gas-phase reaction Al(CH3CH(CH3)O)I2 → AlHI2 + CH3C(CH3)O | RPBE//PBE0-D3(BJ) (remark: not checked against measurements) | 298 K enthalpy of reaction 131.3 kJ mol⁻¹
clean p(2×2)-reconstructed Si(100) surface with asymmetric (buckled) dimers after uptake of 6.8 HF/nm², periodic surface cell, 1.18 nm² in area | r²SCAN+rVV10 (remark: a rebuilt layer, which a real surface needn't reach; this method missed its lab check on level shifts) | surface-modification-induced change in vacuum level relative to the electrostatic potential at the slab center 0.56 eV
uncovered (111) face of copper, C atom (bonded to 2 H and 2 C; one of 2 alike) of intact adsorbed BuSH, coverage 1.14 × 10¹⁴ cm⁻² | RPBE ΔSCF on r²SCAN+rVV10 geometries (remark: not checked against measurements; the hole is probably overscreened in this small cell) | core-level C 1s binding-energy shift (relative to C bonded to 2 H and 2 C in gaseous BuSH, 1.52 and 1.53 Å from its heavy neighbours, after adding the adsorbate-free surface's work function) -1.03 eV
monoclinic (P21/c) HfO2 with Sr on 9.38% of the cation sites and compensating vacancies on 4.69% of the O sites, stress-free, one quasi-random Hf29Sr3O61 cell | r²SCAN+rVV10 (remark: not checked against measurements) | isotropic aggregate bulk modulus, (K_V + K_R)/2 200 GPa | polycrystalline shear modulus in the Hill approximation 85 GPa
Si2N2O on Si(001), Si dangling bond (backed by three Si, a centre of the Pb family) near the interface, 0.8 Å into the Si from interface 1, total charge 0, reaction: Si• + H2 → Si-H + H | r²SCAN (remark: one path at one site in one model; the released atom ends up bonded, not free; an end point may not be fully relaxed; more than one step, with one saddle converged; the same calculation in HSE06 missed its lab check) | transition-state energy relative to the isolated neutral dangling bond and gas-phase H2 1.34 eV
the gas-phase dissociation P(OH)3⁻ (in loosely held pieces) → P(OH)2⁻ (as loosely held pieces) + OH | ωB97M-V//ωB97X-D3(BJ) (remark: not checked against measurements; a ground state's spin is unsure) | ΔE_diss(0 K) 4.04 eV
PtCu3 (Pm-3m), r2SCAN structure | GGA-PBEsol | mean Fermi velocity v_F 7.65 ×10⁵ m/s
SiH2Cl2* → SiHCl2* + H* on Si/Ti-terminated Ti5Si3(0001) | r²SCAN+rVV10//rev-vdW-DF2 (remark: the same calculation in rev-vdW-DF2 missed its lab check; run without spin, with rev-vdW-DF2's change with spin added; the program warned about an electronic state; the saddle has no imaginary mode on a rigid slab; it probably has a faster way to split) | forward barrier E_a,fwd, referenced to the adsorbed reactant 0.44 eV
hydrogen-terminated Si(001)-2×1 surface, reaction SiH2(g) + H* → SiH3* (insertion in a surface bond) at a surface Ge atom next to Si, slab model with a 2.36 nm² lateral cell | HSE06-D3(BJ)//r²SCAN+rVV10 (remark: not checked against measurements; a structure isn't fully relaxed) | E_rxn (product vs. separated reactants) -3.15 eV
H-atom loss on electron ionization of gaseous CHI3 (products: CI3⁺ + H + 2 e⁻) | PBE0-D3(BJ)//ωB97X-D3(BJ) | thermochemical threshold E_th(0 K) 11.18 eV
Ir(111) surface with a 1/4 ML (2×2) oxygen overlayer in fcc hollow sites, surface Ir atom (bonded to 9 Ir, and to C and Mo of the adsorbate; 1.0 Å below the adsorbate-free surface's top heavy atom; one of 3 alike) beside reacted Mo(CO)6 (split into C5MoO5 (on Ir and O) and CO (on Ir)), coverage 0.98 × 10¹⁴ cm⁻² | r²SCAN+rVV10 (remark: other products may be lower) | min. Ir-Ir bond distance 2.66 Å | max. Ir-Ir bond distance 2.95 Å | r(Ir_surf–C_ads) 2.07 Å | r(Ir_surf–Mo_ads) 2.79 Å
Ta(NH)F4(ads) → Ta(NH)F3(ads) + F(ads) on ε-TaN(10-11) (N termination) | optB88-vdW//rev-vdW-DF2 (remark: the same calculation in rev-vdW-DF2 missed its lab check; the barrier may be too low, as DFT didn't follow the whole path) | forward barrier E_a,fwd, referenced to the adsorbed reactant 0.19 eV
fluorinated m-HfO2(-111), F areal density 18.3 × 10¹⁴ cm⁻², reaction Hf(NH2)4* → Hf vacancy + Hf(NH2)4(g) at a top Hf atom (originally bonded to already come out onto the surface, 6.3 Å from its site, and has 6 F), rebuilt surface geometry, in-plane cell area 1.31 nm² | HSE06-D3(BJ)//r²SCAN+rVV10 (remark: not checked against measurements; the surface has many rebuilt forms, and lower ones may exist; the surface is metastable, as it has a lower form) | E_des(etch product) 4.44 eV
rutile TiO2 with 1 B for Ti and 1 interstitial H in 8 formula units, lowest arrangement found, stress-free, space group P1, the ideal rutile cell's axes a ≤ b, single domain at 0 K and fixed strain | GGA-PBEsol (remark: the same calculation in r2SCAN+rVV10 missed its lab check; the cell is polar, so this may be a frozen ferroelectric's response; undoped rutile TiO2 comes out much too soft) | average static dielectric constant 84.4 | ε_a(0) 79.8 | b-axis static dielectric constant 92.7 | static ε_r along c 80.6
isolated slab with 6 metal-atom layers built from bulk P21/c Hf0.5Zr0.5O2 in the (-111) orientation, bare, with alternating planes of hafnium and zirconium | r²SCAN on r²SCAN+rVV10 geometries (remark: not checked against measurements) | surface energy γ (mean of both faces) 1.20 J m⁻² | energy with respect to the bulk monoclinic (P21/c) phase 273.5 meV per cation | abs. face-to-face vacuum-level offset 0.01 eV
an isolated pair of neutral Ni and Xe atoms, lowest electronic state found, relative to the separate atoms | scalar-relativistic MP2 (remark: not checked against measurements) | interatomic potential energy U(r) at r = 0.3 Å 9224.2 eV | interatomic potential energy U(r) at r = 0.9 Å 258.4 eV | interatomic potential energy U(r) at r = 1 Å 156.5 eV | interatomic potential energy U(r) at r = 1.1 Å 96.39 eV | interatomic potential energy U(r) at r = 1.2 Å 60.08 eV | interatomic potential energy U(r) at r = 1.3 Å 37.48 eV
amorphous HfO2 on amorphous InGa3Zn2O8, Ga atom (bonded to 3 O at 1.82 to 1.87 Å and 1 N at 1.97 Å; bonded to the added N; 6.7 Å into the amorphous InGa3Zn2O8 from the interface) at an O vacancy with added N (charge +1; 6.7 Å into the amorphous InGa3Zn2O8 from the interface) in a stack | r²SCAN ΔSCF on HSE06 geometries (remark: atoms' shifts narrowly missed their lab check; one small model of the interface; includes a wider rearrangement of the stack) | Ga 2p core-level shift relative to the same atom in the defect-free structure 0.12 eV
amorphous InGaZnO_x (In/Ga/Zn molar ratio 4/2/3), Zn atom (neighbours O at 1.85, 1.90 and 2.04 Å; nearest metal Ga at 3.15 Å; 1.81 Å from the defect) at an O vacancy (charge +2; the missing O was bonded to 2 In, 1 Ga and 1 Zn; nearest metals Zn at 1.8 Å, Ga at 2.5 Å, In at 2.6 Å, In at 2.7 Å and Zn at 3.5 Å) | LAK on r²SCAN geometries (remark: such values missed their lab check; a learned potential made the glass; the structure isn't a minimum in HSE06) | C_Q(⁶⁷Zn) 49.5 MHz | electric-field-gradient (EFG) asymmetry η 0.74
RuH(PF2)2 adsorbed on Ru(0001) | optB88-vdW//rev-vdW-DF2 (remark: the same calculation in rev-vdW-DF2 missed its lab check; some starts fell apart, so it may be short-lived) | formation energy referenced to solid Ru and gas-phase HF, PH3 and H2 -4.95 eV
gaseous CI3⁺, cation of: triiodomethyl radical | ωB97M-V//ωB97X-D3(BJ) | spin multiplicity of the lowest electronic state 1
gaseous SnF2Cl2, name: dichlorodifluorotin | r²SCAN-D4//ωB97X-D3(BJ) (remark: not checked against measurements) | ionisation energy (vertical) 12.11 eV | adiabatic ionisation energy 11.67 eV | VEA 1.34 eV | adiabatic electron affinity (AEA) 2.67 eV | first VDE of the corresponding monoanion 3.81 eV
gaseous HfOBr2, name: dibromooxohafnium | ωB97M-V//ωB97X-D3(BJ) (remark: not checked against measurements) | ionisation energy (vertical) 10.86 eV | adiabatic ionisation energy 10.21 eV | VEA 2.08 eV | adiabatic electron affinity (AEA) 2.15 eV | first VDE of the corresponding monoanion 2.31 eV
Ag2SrGe2 (I4/mmm, #139) | RPBE + Boltzmann transport (remark: the same calculation in r2SCAN missed its lab check) | phonon-limited electron mean free path at 295 K along the a axis, calculated as ρλ divided by the phonon-limited resistivity 9.87 nm | c-axis electron mean free path at 295 K, ρλ/ρ_ph 11.7 nm | a-axis electron mean free path at 295 K (current-weighted average) 10.6 nm | current-weighted electron mean free path along the c axis at 295 K 11.8 nm
CF4 on an initially clean (110) surface of RuAl, coverage 1.00 × 10¹⁴ cm⁻², molecular state | rev-vdW-DF2 (remark: the same calculation in r2SCAN+rVV10 missed its lab check) | adsorbate binding energy E_b (more negative = stronger binding) -0.15 eV
pristine TiN(100), MoOCl4 adsorbed on a full inhibitor layer of bis(dimethylamino)dimethylsilane (bound by SiMe2(NMe2)2 → SiC4H12N* + C2H6N*; 1.1 per nm²), at a gas pressure of 10 Pa, in a 1.78 nm² simulation cell | transition-state theory on rev-vdW-DF2//r²SCAN+rVV10 (remark: not checked against measurements; with estimated vibrations) | log10(equilibrium coverage) of the molecularly adsorbed species at 400 °C, as a fraction of sites and with reactions neglected 0.0
BN (F-43m, #216), tensile axis ∥ [111], all other σ_ij = 0 | r²SCAN | minimum eigenvalue of the acoustic tensor at 8.8% tensile strain 107.4 GPa
bare anatase TiO2(101), ordered monolayer of the thiol C18H38S (R-SH → RS* + H*, R = octadecyl, H* on a surface anion), 2.58 molecules per nm², 1 per cell | rev-vdW-DF2 (remark: protons moved, so the layer isn't quite the equation's product) | number of gauche defects in the tails 0 per cell | mean number of surface anchoring bonds 1 per molecule | S(molecule)–Ti(surface) bond length 2.73 Å
AlN, chlorine incorporated on the nitrogen sublattice (ClN), charge +1, spin 1/2, about Cs symmetry, nucleus: Cl with 4 Al at 2.28 to 2.46 Å, part of the defect, 2.46 Å from the atom with the most spin | PBEsol on HSE06 geometries (remark: the isotropic part lacks core polarization; in a test radical the isotropic part was over 25% off the all-electron value) | isotropic hyperfine parameter A_iso of chlorine-35 -0.09 MHz | axial part b of the chlorine-35 hyperfine interaction (where A∥ = a + 2b) 0.18 MHz
Ga on Sn's site in free-standing monolayer 1T-SnS2 | r²SCAN+rVV10 | q at E_F = E_VBM + E_g/2 -1 e
Cl_O defect in a-In-Zn-O (In/Zn = 1/1), first shell of the O site before the defect is introduced: Zn at 1.95 Å, In at 2.05 and 2.11 Å | HSE06 (relaxed in HSE06) (remark: a learned potential made the glass; not checked against measurements; one site in one model; includes a lasting rearrangement of the glass) | O vacancy filling energy relative to ½Cl2 (q = 0 empty, q = +1 filled, E_F at the CBM, negative if exothermic) -1.75 eV | O vacancy filling energy relative to ½Cl2 (q = +2 empty, q = +1 filled, E_F at the CBM, negative if exothermic) -1.78 eV
amorphous InGaZnO_x (In/Ga/Zn molar ratio 1/3/2), In atom (bonded to 6 O; 2.86 Å from the defect) at interstitial H (charge +1; as a hydroxyl; nearest metals Ga at 2.4 Å, Zn at 2.6 Å, In at 2.6 Å, Ga at 2.7 Å and Zn at 2.9 Å) | r²SCAN (remark: not checked against measurements; a learned potential made the glass; without the cell's charged background, about 0.2 eV higher per unit of positive charge; with the core hole its sign may differ) | initial-state chemical shift of the In 1s binding energy from its mean in the defect-free film -0.24 eV | initial-state In 1s core-level binding energy shift relative to the same atom in the defect-free structure 0.28 eV
gas-phase insertion reaction of SiH2 with SiBr4 giving SiH2BrSiBr3 | transition-state theory with Eckart tunneling on r²SCAN-D4//ωB97X-D3(BJ) (remark: the same calculation in ωB97M-V missed its lab check on rates; overstated, as the saddle lies below the reactants; may be far slower at low pressure) | log10 k_HPL at 100 °C (k in cm³/molecule/s) -9.8 | log10 k_HPL at 200 °C (k in cm³/molecule/s) -10.4 | log10 k_HPL at 300 °C (k in cm³/molecule/s) -10.9 | log10 k_HPL at 400 °C (k in cm³/molecule/s) -11.2